Computed values

According to DFT-PBEsol, NaMnAs2 [I4/mmm] (at 1.5 GPa) has a net spin moment of 0.00 μB/atom.
According to BEEF-vdW, CaCoSb2 [P4/nmm] (at 6 gigapascals) has a net spin moment of 0.15 μB/atom.
At the HSE03 level, FeCoPd6 [P4/mmm] (-2.25% biaxial strain in the (001) plane, other dimensions held) shows a net spin moment of 0.98 μB/atom.
At the BEEF-vdW level, VFeNi2 [P4/mmm] (+1% biaxial strain in the (001) plane) (remark: doubtful) shows a net spin moment of 0.21 μB/atom.
According to DFT-PBEsol, La2Co3RuGe4 [P-4m2] has a net spin moment of 0.10 μB/atom.
According to DFT-r2SCAN, WCr2PtC [P4/mmm] has a net spin moment of 0.00 μB/atom.
According to WC, NiZrO3 [R-3] (at the lattice parameters of NiTiO3) has a net spin moment of 0.40 μB/atom.
According to DFT-HSE06, Co2FeNi3 [P4/mmm] has a net spin moment of 1.49 μB/atom.
At the GAM level, Mn4Se3S [P-43m] (remark: not the ground state) shows a net spin moment of 2.50 μB/atom.
According to DFT-PBEsol, Ti2FeIr2CuGa2 [P-4m2] (P-4m2 ordered phase, 100% dissimilar pairs) has a net spin moment of 0.02 μB/atom.
According to HSEsol, Pd3Co4Ru [Cm] has a net spin moment of 1.40 μB/atom.
At the DFT-r2SCAN level, Y2CoNi4Si3 [P-4m2] shows a net spin moment of 0.24 μB/atom.
According to WC, Rb2AgNiF6 [Fm-3m] has a net spin moment of 0.10 μB/atom.
At the DFT-PBEsol level, CdMoF6 [R-3] shows a net spin moment of 0.25 μB/atom.
According to PBEsol+SOC, Mn2Co3Ge [P-3m1] has a net spin moment of 1.50 μB/atom.
According to DFT-r2SCAN, W2Ru7Co [P3m1] (sheared by +2.25% between the [1-100] and [0001] axes) has a net spin moment of 0.12 μB/atom.
According to PBEsol+SOC, DyHgPb [F-43m] has a net spin moment of 1.46 μB/atom.
At the rSCAN level, BaFePtO6 [P-31c] (AFM, alternating (0001) planes) (remark: doubtful) shows a net spin moment of 0.00 μB/atom.
At the DFT-HSE06 level, triiron silicide (Fe3Si) [Fm-3m] shows a net spin moment of 2.02 μB/atom. In experiments on it, the saturation moment per atom is 1.27 μB (D0_3, 6.5 K, bulk, prepared at 800 C).
At the vdW-DF2 level, Sc3TiC2 [P63/mmc] (at 6 GPa) shows a net spin moment of 0.00 μB/atom.
At the vdW-DF2 level, Y2TiFe3Ge4 [C222] shows a net spin moment of 0.36 μB/atom.
According to DFT-PBEsol, Pr2O2Se [P-3m1] (on the lattice of Pr2O2S) has a net spin moment of 0.80 μB/atom.
At the DFT (LDA) level, InTiTe2 [P4/mmm] shows a net spin moment of 0.40 μB/atom.
According to DFT-PBEsol, NbWCo9Cu [R3m] has a net spin moment of 0.69 μB/atom.
At the DFT-PBEsol level, RaCrS2 [P4/nmm] (spins alternating (100) planes) shows a net spin moment of 0.00 μB/atom.
At the LDA+U level, C10H6Cl2CuI4N2 [P-1] shows a net spin moment of 0.04 μB/atom.
According to DFT-r2SCAN, MnFe2Pt2Ni5 [P4/mmm] has a net spin moment of 1.39 μB/atom.
According to DFT (LDA), VCdBr4 [C2/m] (spins up-up-down) has a net spin moment of 0.17 μB/atom.
According to DFT (LDA), MgCd2Cu2O5 [Cm] (remark: not the ground state) has a net spin moment of 0.11 μB/atom.
According to DFT-r2SCAN, FePSe [Immm] (at the lattice parameters of TiPSe) has a net spin moment of 0.88 μB/atom.
At the DFT-r2SCAN level, Ba2UAu2S5 [C2/m] (remark: doubtful: the cell isn't fully relaxed) shows a net spin moment of 0.20 μB/atom.
According to DFT-r2SCAN, FeCoNi2 [I4/mmm] (biaxially strained by -1.2% in the (001) plane) has a net spin moment of 1.47 μB/atom.